DFT results

We ran r2SCAN+rVV10 with HSE06 band edges on the Ba3As14 (001) (P21/c)/MgWO4 (010) (P2/c) heterointerface and found that its band offset VBM(Ba3As14) − VBM(MgWO4) is 1.50 eV and its band offset CBM(Ba3As14) − CBM(MgWO4) is -1.56 eV.